Q: What does transition-state theory on r2SCAN+rVV10 give for the reaction Mo(NMe2)4 → Mo(NMe2)3* + NMe2* (Mo(NMe2)4 = tetrakis(dimethylamido)molybdenum) at a full inhibitor layer of butanethiol (bound by BuSH → C4H9S* + ½ H2; 5.9 per nm²) on clean Mo(110) (1.54 nm² cell, gas at 10 Pa) (remark: not checked against measurements; a surface atom is drawn up, over an unknown barrier; from a constrained structure, not a true saddle; with estimated vibrations)?
A: The log10 of the frequency factor for reaction of the adsorbed molecule in s⁻¹ at 250 °C is 9.4 and the log10 of the forward rate constant from the adsorbed state (s⁻¹) at 250 °C is -61.6.

Q: What does RPBE//rev-vdW-DF2 give for an adlayer of BH on Ni(111) (0.85 nm² cell) (remark: not checked against measurements)?
A: The adlayer formation energy per adsorbate at 18.9/nm², with gaseous BH3 and H2 as reference states is -0.96 eV and the adlayer formation energy per adsorbate at 21.2/nm², with gaseous BH3 and H2 as reference states is -0.86 eV.

Q: What does r2SCAN meta-GGA give for an O atom (bonded to 1 In and 3 Zn; 3.30 Å from the defect) at interstitial H (charge +1; as a hydroxyl; nearest metals Zn at 2.3 Å, In at 2.5 Å, Zn at 2.8 Å, In at 2.9 Å and Zn at 3.1 Å) in a-InGaZnO4 (cooling rate 270 K/ps) (remark: such values missed their lab check; a learned potential made the glass)?
A: The ¹⁷O quadrupolar coupling constant C_Q is -2.64 MHz and the η (EFG) is 0.63.

Q: What does r2SCAN+rVV10 with HSE06 band edges give for F at the S position (FS) in 2H-MoS2 (remark: such peaks were too low in GaN; this method missed its lab check on levels)?
A: The emission peak energy for radiative electron capture in charge state +1 is 0.45 eV.

Task: estimate the HSE06 hybrid DFT result for oxygen vacancy near the a-Al2O3/a-SiO2 interface (1.2 Å into the amorphous Al2O3 from interface 2, at a site bonded to 2 Al) (remark: one site in one model; includes a wider rearrangement of the stack; not converged with the cell's size; a lower structure may be missing; this method missed its lab check).
Answer: E(+2/0) − E_V, with E_V of amorphous Al2O3 2.68 eV, (+2/0) charge transition level below the CBM of amorphous Al2O3 2.75 eV, E(+2/0) − E_V, with E_V of amorphous SiO2 3.17 eV and (+2/0) charge transition level below the CBM of amorphous SiO2 4.31 eV

Q: What does HSE06 on r2SCAN+rVV10 geometries give for a free-standing (100) film of 6 cation layers cut from antipolar orthorhombic (Pbca) ZrO2 (indexed on a 10.1 × 5.3 × 5.1 Å cell, with 2 HCl taken up on each face per 27 Å² cell) (remark: not checked against measurements; sensitive to the arrangement of H)?
A: The unsigned vacuum potential jump ΔV_vac between opposite faces is 0.01 eV and the IP − IP_bare (each from the bulk valence band edge and averaged over both faces) is 1.12 eV.

Q: What does RPBE ΔSCF on r2SCAN+rVV10 geometries give for a surface Ti atom (bonded to 5 N, and to N of the adsorbate; 0.1 Å below the adsorbate-free surface's top heavy atom) beside intact adsorbed NEt3 on bare TiN(100) surface (coverage 0.86 per nm²) (remark: its lab check passed, but had no case like this)?
A: The Ti 2p3/2 binding energy shift relative to the substrate peak is 0.14 eV.

Task: estimate the rev-vdW-DF2 result for the reaction cyclo[C(CH2CH3)(SiCl2)CHCHCHCH]* → cyclo[C(CH2CH3)(SiCl)CHCHCHCH]* + Cl* on Ni-terminated δ-Ni2Si(100) (axes b < a < c).
Answer: transition-state Si–Cl bond length for the bond being broken 3.01 Å, abs(ν_imag) at the TS, rigid slab 73 cm^-1, Bader charge on the adsorbate in the transition state (net) -0.27 e and E_ZPE(TS) − E_ZPE(IS) -0.02 eV

Task: estimate the PBE0-D3(BJ) result for the gas-phase reaction Rh(EtCp)(cod) → Rh(CH3)(cod) + cyclo[C(CH2)CHCHCHCH] (cod: 1,5-cyclooctadiene) (remark: the same calculation in ωB97M-V missed its lab check on main-group barriers; the saddle lies below the separated products; a bond opens before this saddle, over an unknown barrier).
Answer: activation enthalpy of an individual reaction step at 298 K 276.0 kJ/mol and transition-state entropy relative to reactants at 298 K and 1 bar, one step 5 J/(mol K)

Task: estimate the scalar-relativistic r2SCAN result for an isolated neutral Na–Bi atom pair (lowest electronic state found, relative to the separate atoms) (remark: not checked against measurements; lacks spin-orbit coupling, which matters here).
Answer: E_int at R = 1.5 Å 16.80 eV, E_int at R = 1.6 Å 11.87 eV, E_int at R = 1.8 Å 5.869 eV, E_int at R = 2 Å 2.723 eV, E_int at R = 2.2 Å 0.841 eV and E_int at R = 2.4 Å -0.270 eV

Task: estimate the HSE06 hybrid DFT result for Sr on W's site in 2H-WS2 (P63/mmc) (with the pure elements as reservoirs) (remark: not converged with the cell's size; a hybrid suits this metal reservoir poorly; not checked against measurements).
Answer: defect formation energy ΔH_D,q (q = 0, E_F = E_V) 4.70 eV

Q: What does B2GP-PLYP-D3(BJ)//ωB97X-D3(BJ) give for the gas-phase electron-impact dissociative ionization e + PFBr2 → PFBr⁺ + Br + 2e (remark: not checked against measurements)?
A: The 0 K thermochemical limit for the reaction is 11.30 eV.

Q: What does r2SCAN+rVV10 give for the band of the Si-Cl stretch of Cl bonded to Si (mixed with the motion of the slab's own bonds; one mode per cell) at the reacting site after the step BCl3(g) → BCl2* + Cl* (at the two atoms of one dimer (bare Si and bare Si)) on Si (001) (2×1 phase, H-capped elsewhere) (2.4 nm² cell) (remark: not checked against measurements; this method's intensities are noisy on Si and Ge, and weak ones by twofold or more; the product may have lower forms)?
A: The infrared intensity per cell for polarization perpendicular to the surface is 18 km/mol.

Task: estimate the r2SCAN+rVV10 result for Gd-doped polar orthorhombic HfO2 (Pca2₁) with Gd on 12.5% of cation sites and charge-compensating vacancies on 3.12% of O sites (stress-free, one quasi-random Hf28Gd4O62 cell, uniform polarization reversal with oxygen crossing the cation planes, through Pbcm).
Answer: average displacement of the anions with respect to the cations 0.754 Å and path-averaged effective charge of an anion -2.02 e

Q: What does rev-vdW-DF2 give for PtCl2(CO)* -> PtCl(CO)* + Cl* on PtSi(011) with Si termination, in the b < a < c setting (remark: this method puts whole depositions too far uphill)?
A: The reaction energy relative to isolated adsorbed species, without coadsorbate interactions is -1.22 eV.

Task: estimate the r2SCAN+rVV10 result for the reaction MoOCl4 → MoOCl3* + Cl* on amorphous Al2O3 with no terminating surface groups (1.11 nm² cell) (remark: one patch of a glass that a learned potential made).
Answer: QTAIM charge of the reacting Al atom at the transition state 2.57 e, QTAIM charge of the reacting O atom at the transition state -1.70 e, QTAIM charge of the reacting Mo atom at the transition state 2.48 e and QTAIM charge of the reacting Cl atom at the transition state -0.60 e